Calculated properties

crystal	case	method	remark	result
reaction IrCl(CO)3* → IrCl(CO)2* + CO* on Si-terminated IrSi(011) (axes b < a < c) precovered with 19.1 Ir per nm²	1.57 nm² of surface per periodic cell	harmonic transition-state theory on optB88-vdW//rev-vdW-DF2	the same calculation in rev-vdW-DF2 missed its lab check on clean surfaces' barriers; an adsorbed state may be short-lived; it may split as it lands; may be too fast, as any rise to the separated fragments isn't counted	log10(kf/s⁻¹) at 200 °C 12.0; log10(kf/s⁻¹) at 300 °C 12.1; log10(kf/s⁻¹) at 400 °C 12.2
c-diindium trioxide	As_O, charge +2, spin 1/2, about C1 symmetry, nucleus: In with 6 O at 2.10 to 2.24 Å, 3.27 Å from the atom with the most spin	HSE06 hybrid DFT	this charge is never the stable one; the isotropic part lacks core polarization	A(¹¹⁵In) principal value (smallest in magnitude) 17.1 MHz; A(¹¹⁵In) principal value (second largest in magnitude) 18.0 MHz; principal ¹¹⁵In hyperfine coupling constant of largest magnitude 23.3 MHz